Calculations on BH<sub>3</sub> adsorbed on the Mo(321) surface precovered with 3.0 × 10^14 (CH<sub>3</sub>)<sub>3</sub>CN/cm² (1.67 nm² surface supercell) with RPBE//rev-vdW-DF2 (remark: the same calculation in rev-vdW-DF2 missed its lab check on clean surfaces; the layer rearranges into a lower form than its reference; the search may have missed a lower arrangement of the layer; the clean surface's cell may differ in width) yield a change in adsorption energy from the clean surface (positive if weaker) of -0.06 eV.

With optB88-vdW//rev-vdW-DF2, we obtain for TiBr<sub>4</sub>(ads) on C54-TiSi<sub>2</sub>(111) (Si-term., 5.9 I/nm² preadsorbed) (1.36 nm² surface supercell) (remark: the same calculation in rev-vdW-DF2 missed its lab check on clean surfaces; an adsorbed state may be short-lived; the layer has a lower arrangement that the search missed; it binds differently on the clean surface) a change in adsorption energy from the clean surface (positive if weaker) of 0.30 eV.

Calculations on RhCl3 on H-precovered Rh(111) (11.9 H/nm²) (slab area 1.01 × 10⁻¹⁴ cm² per cell) with rev-vdW-DF2 (remark: this method missed its lab check on clean surfaces; an adsorbed state may be short-lived; it may split as it lands) yield a change in adsorption energy from the clean surface (positive if weaker) of 1.14 eV.

With optB88-vdW//rev-vdW-DF2, we obtain for RuO(EtCp) adsorbed on Ru(10-15) precovered with 11.8 O per nm² (1.35 nm² surface supercell) (remark: the same calculation in rev-vdW-DF2 missed its lab check on clean surfaces; the layer rearranges into a higher form than its reference, and a lower one may exist; an adsorbate's ring lies on the surface, and has nearly left its metal; the search may have missed a lower arrangement of the layer; it binds differently on the clean surface) a change in adsorption energy from the clean surface (positive if weaker) of 2.54 eV.

Calculations on Al(C2H5)3 adsorbed on Al-terminated θ-CuAl2(001) precovered with 2.2 hfac per nm² (1.83 nm² cell, hfac: hexafluoroacetylacetonate) with RPBE//rev-vdW-DF2 (remark: the same calculation in rev-vdW-DF2 missed its lab check on clean surfaces; the layer rearranges into a lower form than its reference; the search may have missed a lower arrangement of the layer; the clean surface's cell may differ in width; it binds differently on the clean surface) yield a change in adsorption energy from the clean surface (positive if weaker) of 0.47 eV.

With rev-vdW-DF2, we obtain for SiH<sub>3</sub>SiH<sub>2</sub> adsorbed on Ru/Si-terminated CsCl-type RuSi(110) precovered with 14.4 Si per nm² (0.97 nm² surface supercell) (remark: this method missed its lab check on clean surfaces; the surface itself rearranges; a bond is so stretched that an adsorbate may be little more than its pieces; an adsorbed state may be short-lived; the clean surface was searched harder than the layer) a change in adsorption energy from the clean surface (positive if weaker) of 1.90 eV.

With RPBE//rev-vdW-DF2, we obtain for SiH<sub>3</sub>N(CH<sub>3</sub>)<sub>2</sub> at Si-terminated MoSi<sub>2</sub>(112) (tetragonal polymorph) precovered by 2.4 (CH<sub>3</sub>)<sub>3</sub>CN per nm² (1.65 nm² surface supercell) (remark: the same calculation in rev-vdW-DF2 missed its lab check on clean surfaces; the clean surface's cell may differ in width; it binds differently on the clean surface) a change in adsorption energy from the clean surface (positive if weaker) of 0.46 eV.

With optB88-vdW//rev-vdW-DF2, we obtain for Si2H6 adsorbed on Si-terminated Mo3Si(110) precovered with 8.9 Si per nm² (1.35 nm² cell) (remark: the same calculation in rev-vdW-DF2 missed its lab check on clean surfaces; an adsorbate has partly split; it binds differently on the clean surface) a change in adsorption energy from the clean surface (positive if weaker) of 0.97 eV.

With RPBE//rev-vdW-DF2, we obtain for AlH(CH3) adsorbed on Al/Rh-terminated RhAl(110) precovered with 3.0 CH2CHCH2 per nm² (1.01 nm² cell) (remark: the same calculation in rev-vdW-DF2 missed its lab check on clean surfaces; a bond is so stretched that an adsorbate may be little more than its pieces) a change in adsorption energy from the clean surface (positive if weaker) of 0.41 eV.

With r2SCAN+rVV10//rev-vdW-DF2, we obtain for Ni(CO)<sub>4</sub> on the Ni/Si-terminated (111) surface of NiSi at an initial N(CH<sub>3</sub>)<sub>2</sub> coverage of 2.6 nm⁻² (1.16 nm² surface supercell) (remark: the same calculation in rev-vdW-DF2 missed its lab check on clean surfaces; an adsorbed state may be short-lived; it binds differently on the clean surface) a change in adsorption energy from the clean surface (positive if weaker) of 1.09 eV.

With RPBE//rev-vdW-DF2, we obtain for CH<sub>3</sub> on the methylcyclopentadienyl-modified Ir(211) slab (initial MeCp surface density 1.6 per nm²) (1.82 nm² surface supercell) (remark: the same calculation in rev-vdW-DF2 missed its lab check on clean surfaces; the clean surface's cell may differ in width) a change in adsorption energy from the clean surface (positive if weaker) of 0.15 eV.

With RPBE//rev-vdW-DF2, we obtain for SiH<sub>2</sub>I adsorbed at 5.7 I nm⁻² precoverage on the Ni-terminated δ-Ni<sub>2</sub>Si(100) surface (axes b<a<c) (1.05 nm² surface supercell) (remark: the same calculation in rev-vdW-DF2 missed its lab check on clean surfaces; an adsorbed state may be short-lived; a pose with a barely broken bond is lower) a change in adsorption energy from the clean surface (positive if weaker) of 2.26 eV.

With RPBE//rev-vdW-DF2, we obtain for SiH<sub>3</sub>Cl adsorbed on the N(CH<sub>3</sub>)<sub>2</sub>-precovered Si-terminated NbSi<sub>2</sub>(10-12) surface (3.9 N(CH<sub>3</sub>)<sub>2</sub>/nm²) (1.53 nm² surface supercell) (remark: the same calculation in rev-vdW-DF2 missed its lab check on clean surfaces; an adsorbed state may be short-lived; it binds differently on the clean surface) a change in adsorption energy from the clean surface (positive if weaker) of 0.43 eV.

With rev-vdW-DF2, we obtain for H<sub>2</sub> on the Al/Sc-terminated (111) surface of Al<sub>3</sub>Sc at an initial N(CH<sub>3</sub>)<sub>2</sub> coverage of 4.3 nm⁻² (1.16 nm² surface supercell) (remark: this method missed its lab check on clean surfaces; it binds differently on the clean surface) a change in adsorption energy from the clean surface (positive if weaker) of -0.04 eV.

Calculations on CH<sub>3</sub>N(CH<sub>3</sub>)CH<sub>2</sub>C(CH<sub>3</sub>)O on Al/Ni-terminated NiAl(110) with 2.4 dmap nm⁻² preadsorbed (1.64 nm² cell, dmap: 1-dimethylamino-2-propoxide) with RPBE//rev-vdW-DF2 (remark: the same calculation in rev-vdW-DF2 missed its lab check on clean surfaces; the layer has a lower arrangement that the search missed; the clean surface's cell may differ in width; it binds differently on the clean surface) yield a change in adsorption energy from the clean surface (positive if weaker) of -0.14 eV.

With r2SCAN+rVV10//rev-vdW-DF2, we obtain for SiHCl<sub>2</sub> adsorbed on the N(CH<sub>3</sub>)<sub>2</sub>-precovered Si-terminated TaSi<sub>2</sub>(10-12) surface (3.9 N(CH<sub>3</sub>)<sub>2</sub>/nm²) (1.53 nm² surface supercell) (remark: the same calculation in rev-vdW-DF2 missed its lab check on clean surfaces; the layer rearranges into a higher form than its reference, and a lower one may exist; an adsorbed state may be short-lived) a change in adsorption energy from the clean surface (positive if weaker) of 0.78 eV.

With optB88-vdW//rev-vdW-DF2, we obtain for Co(CO)<sub>2</sub> on the Al/Co-terminated (110) surface of CoAl at an initial CO coverage of 6.6 nm⁻² (0.91 nm² surface supercell) (remark: the same calculation in rev-vdW-DF2 missed its lab check on clean surfaces; the program warned about an electronic state; the layer rearranges into a higher form than its reference, and a lower one may exist; a ligand is bound by another atom than usual) a change in adsorption energy from the clean surface (positive if weaker) of 1.01 eV.

Calculations on Co(CH<sub>2</sub>CHCH<sub>2</sub>)(CO)<sub>3</sub>_ad on the CoSi(100) facet terminated by both Co and Si and already bearing Cl adatoms at an areal density of 6.4 nm⁻² (1.56 nm² surface supercell) with RPBE//rev-vdW-DF2 (remark: the same calculation in rev-vdW-DF2 missed its lab check on clean surfaces; the surface itself rearranges; the layer rearranges into a higher form than its reference, and a lower one may exist; an adsorbed state may be short-lived) yield a change in adsorption energy from the clean surface (positive if weaker) of 2.56 eV.

Calculations on SiH<sub>3</sub>N(CH<sub>3</sub>)<sub>2</sub> on the Si-terminated (111) surface of CoSi<sub>2</sub> precovered with 5.4 Co/nm² (1.12 nm² surface supercell) with r2SCAN+rVV10//rev-vdW-DF2 (remark: the same calculation in rev-vdW-DF2 missed its lab check on clean surfaces; may include the slab's own magnetism; an adsorbed state may be short-lived; it may split as it lands; it binds differently on the clean surface) yield a change in adsorption energy from the clean surface (positive if weaker) of -1.93 eV.

Calculations on SiH2I2 adsorbed on Si-terminated MnP-type RhSi(011) (axes b < a < c) precovered with 4.4 PF3 per nm² (1.58 nm² cell) with r2SCAN+rVV10//rev-vdW-DF2 (remark: the same calculation in rev-vdW-DF2 missed its lab check on clean surfaces; an adsorbed state may be short-lived; it may split as it lands; it binds differently on the clean surface) yield a change in adsorption energy from the clean surface (positive if weaker) of 0.41 eV.